Computed values

At the r²SCAN+rVV10 level, Cs3Sc8Zr4O8N8 (space group R-3m) shows an E$_{form}$ of -2.66 eV atom⁻¹.
At the r²SCAN+rVV10 level, C1 N2 O2 Y2 (space group P$\bar{3}$m1) shows an E$_{form}$ of -2.44 eV atom⁻¹.
According to HSE06+D3, Cd5 Cl1 H1 O1 S5 Zn1 (space group P2$_1$/m) has an E$_{form}$ of -0.87 eV atom⁻¹.
At the r²SCAN+rVV10 level, C3 Sb2 Ta4 (space group P$\bar{3}$m1) shows an E$_{form}$ of -0.49 eV atom⁻¹.